First-principles data

a Ga dangling bond (backed by two As and one O) with added SH near the interface of Al2O3 on Ga-terminated GaAs(001), 0.7 Å into the GaAs from interface 1, the upper cation-terminated (001) face of GaAs against Al2O3; r2SCAN (remark: one site in one model; the passivant also bonds to other atoms; this method missed its lab check); S-H bond length (charge state 0): 1.340 Å; harmonic S-H stretch wavenumber (charge state 0): 2676 cm-1; anharmonic S-H stretch wavenumber (charge state 0): 2573 cm-1; harmonic S-D stretch wavenumber (charge state 0): 1922 cm-1; anharmonic S-D stretch wavenumber (charge state 0): 1868 cm-1